Task: estimate the r²SCAN+rVV10 result for non-polar orthorhombic (Pbcn) HfO2 with W on 6.25% of the cation sites and charge-compensating vacancies on 3.12% of the cation sites (no applied stress, one SQS realization with cell contents Hf29W2O64).
Answer: average Bader charge of W 3.16 e, average Bader charge of Hf 2.73 e and average Bader charge of O -1.34 e